Computed values

[HSE06+D3] BiSb3S2Te4 in Pm, 2D sheet, 2L: energy of cleavage = 0.24 J/m^2
[r2SCAN+D3(BJ)] TiSn3S8 in P2/m, sheet, 2 layers: energy of cleavage = 0.32 J/m^2